Computed values

formula	theory	result
AlF insertion into H₃Ge-Cl	OrbMol (a learned potential, on PBE0 structures)	binding energy (BE) of the intermediate complex 18.45 kJ mol⁻¹; activation barrier for insertion 60.62 kJ mol⁻¹; reaction energy ΔE -156.46 kJ mol⁻¹
the insertion of GeHF into H3Si-NH2	MP2 (PySCF)	binding energy (BE) of the intermediate complex 74.36 kJ mol⁻¹; activation barrier for insertion 37.63 kJ mol⁻¹; reaction energy ΔE -85.43 kJ mol⁻¹
the insertion of Al(CH3) into H3Si-OH	MP2 (Psi4)	binding energy (BE) of the intermediate complex 25.75 kJ mol⁻¹; activation barrier for insertion 9.14 kJ mol⁻¹; reaction energy ΔE -170.10 kJ mol⁻¹
oxidative addition of the H₃Si–OCH₃ bond to AlH	OrbMol (a learned potential, on PBE0 structures)	binding energy (BE) of the intermediate complex 44.42 kJ mol⁻¹; activation barrier for insertion 26.71 kJ mol⁻¹; reaction energy ΔE -148.38 kJ mol⁻¹
the insertion of SiF(OH) into Cl3Si-PH2	HSE06 (Psi4)	binding energy (BE) of the intermediate complex 3.54 kJ mol⁻¹; activation barrier for insertion 58.86 kJ mol⁻¹; reaction energy ΔE -124.09 kJ mol⁻¹
oxidative addition of the H₃Si–SbH₂ bond to CF(OH)	MP2 (PySCF)	binding energy (BE) of the intermediate complex 16.55 kJ mol⁻¹; activation barrier for insertion 32.63 kJ mol⁻¹; reaction energy ΔE -139.84 kJ mol⁻¹
oxidative addition of the H₃Si–PH₂ bond to Ga(CH₃)	CCSD(T) (PySCF, basis: jun-cc-pV(T+d)Z, threshold: 0.0001)	binding energy (BE) of the intermediate complex 10.67 kJ mol⁻¹; reaction energy ΔE -96.17 kJ mol⁻¹
oxidative addition of the H₃Si–OH bond to Al(SH)	CCSD(T) at the basis limit	binding energy (BE) of the intermediate complex 33.62 kJ mol⁻¹; activation barrier for insertion 26.21 kJ mol⁻¹; reaction energy ΔE -142.79 kJ mol⁻¹
oxidative addition of the H₃Si–PH₂ bond to SiF₂	CCSD(T) at the basis limit	binding energy (BE) of the intermediate complex 12.95 kJ mol⁻¹; activation barrier for insertion 85.64 kJ mol⁻¹; reaction energy ΔE -127.39 kJ mol⁻¹
the insertion of SiFI into H3Si-OH	OrbMol (a learned potential, on PBE0 structures)	binding energy (BE) of the intermediate complex 50.86 kJ mol⁻¹; activation barrier for insertion 21.47 kJ mol⁻¹
SiHCl insertion into H₃Si-F	HSE06 (PySCF, basis: jul-cc-pV(Q+d)Z)	binding energy (BE) of the intermediate complex 13.60 kJ mol⁻¹; activation barrier for insertion 13.41 kJ mol⁻¹; reaction energy ΔE -200.33 kJ mol⁻¹
AlCl insertion into F₃Si-Cl	OrbMol (a learned potential, on PBE0 structures)	binding energy (BE) of the intermediate complex 9.08 kJ mol⁻¹; activation barrier for insertion 79.87 kJ mol⁻¹; reaction energy ΔE -100.69 kJ mol⁻¹
the insertion of GaF into H3Ge-NHSiH3	OrbMol (a learned potential, on PBE0 structures)	binding energy (BE) of the intermediate complex 26.67 kJ mol⁻¹; activation barrier for insertion 110.79 kJ mol⁻¹; reaction energy ΔE -57.00 kJ mol⁻¹
AlCl insertion into H₃SiH₂Si-I	OrbMol (a learned potential, on PBE0 structures)	binding energy (BE) of the intermediate complex 21.83 kJ mol⁻¹; activation barrier for insertion 49.94 kJ mol⁻¹; reaction energy ΔE -129.40 kJ mol⁻¹
oxidative addition of the F₃Si–OH bond to AlH	OrbMol (a learned potential, on PBE0 structures)	binding energy (BE) of the intermediate complex 12.74 kJ mol⁻¹; activation barrier for insertion 53.47 kJ mol⁻¹; reaction energy ΔE -111.40 kJ mol⁻¹
AlCl insertion into H₃Si-Cl	OrbMol (a learned potential, on PBE0 structures)	binding energy (BE) of the intermediate complex 15.76 kJ mol⁻¹; reaction energy ΔE -124.34 kJ mol⁻¹
SiH(SH) insertion into H₃Sn-I	ωB97M-V (PySCF)	binding energy (BE) of the intermediate complex 26.44 kJ mol⁻¹; activation barrier for insertion 0.60 kJ mol⁻¹; reaction energy ΔE -152.53 kJ mol⁻¹
SiHF insertion into H₃Sn-I	ωB97M-V (PySCF)	binding energy (BE) of the intermediate complex 33.69 kJ mol⁻¹; activation barrier for insertion -12.07 kJ mol⁻¹; reaction energy ΔE -176.33 kJ mol⁻¹
oxidative addition of the H₃Si–OCH₃ bond to Al(SiH₃)	OrbMol (a learned potential, on PBE0 structures)	binding energy (BE) of the intermediate complex 41.33 kJ mol⁻¹; activation barrier for insertion 10.99 kJ mol⁻¹; reaction energy ΔE -160.30 kJ mol⁻¹
oxidative addition of the H₃Ge–SH bond to AlI	OrbMol (a learned potential, on PBE0 structures)	binding energy (BE) of the intermediate complex 28.44 kJ mol⁻¹; activation barrier for insertion 73.00 kJ mol⁻¹; reaction energy ΔE -149.68 kJ mol⁻¹
the insertion of SiH(NH2) into H3Ge-F	CCSD(T) at the basis limit	binding energy (BE) of the intermediate complex 9.46 kJ mol⁻¹; activation barrier for insertion 9.92 kJ mol⁻¹; reaction energy ΔE -263.20 kJ mol⁻¹